DFT results

With MACE-MPA-0 (machine-learned potential), we obtain for the (11-20) facet of CaAu2AgAl2 (No. 164) (11.1 Å thin film) a surface energy of 0.9 J/m².